Simulation summary

[r2SCAN+rVV10] cubic N2O4 (space group Im-3): E_f = -0.23 eV per atom
[r2SCAN] In3IrBa (space group Pm-3m): E_f = -0.44 eV per atom